LuY3O6 in No. 5, substitutional nickel on the lutetium site, Wyckoff site 2a, x = 0, y = 0, z = 0 | r2SCAN with HSE06 band edges (remark: further charges may be stable) | (+3/+1) thermodynamic transition level above the valence band edge 0.61 eV | (+3/+1) thermodynamic transition level below the conduction band edge 4.98 eV | (+1/0) thermodynamic transition level above the valence band edge 1.22 eV | donor ionization energy (+1/0) 4.37 eV | acceptor ionization energy (0/-1) 1.85 eV | (0/-1) thermodynamic transition level below the conduction band edge 3.74 eV
Li2In2SiSe6 in No. 9, substitutional aluminum on the silicon site | r2SCAN+rVV10 with HSE06 band edges | acceptor ionization energy (0/-1) 0.65 eV | (0/-1) thermodynamic transition level below the conduction band edge 1.81 eV
ordered Ge0.5Si0.5O2 in No. 152, substitutional chlorine on the oxygen site, on the 6c site with fractional coordinates (0.13, 0.72, 0.79) | HSE06 | (+1/0) thermodynamic transition level above the valence band edge 4.75 eV | donor ionization energy (+1/0) 1.76 eV | acceptor ionization energy (0/-1) 4.91 eV | (0/-1) thermodynamic transition level below the conduction band edge 1.59 eV
lithium metagermanate (Li2GeO3) in No. 36, oxygen self-interstitial | HSE06 (remark: further charges may be stable) | (+2/+1) thermodynamic transition level above the valence band edge 0.51 eV | (+2/+1) thermodynamic transition level below the conduction band edge 5.16 eV | (+1/0) thermodynamic transition level above the valence band edge 1.19 eV | donor ionization energy (+1/0) 4.48 eV | (0/-2) thermodynamic transition level above the valence band edge 3.47 eV | (0/-2) thermodynamic transition level below the conduction band edge 2.20 eV